DFT results

Calculations on Ag2 Ba1 Pd1 (Cmcm) with vdW-DF2 yield a density of states within about 0.4 eV of the Fermi energy of 0.386 states/eV per atom.